Calculated properties

As1 La1 Rh1 in I41md, no. 109
functional: r2SCAN meta-GGA
density ρ: 7.96 g cm⁻³
E_hull (compound itself excluded from the hull): -1 meV/atom
atomisation energy per atom: 5.37 eV/atom
density of states at the Fermi energy: 0.50 per eV per atom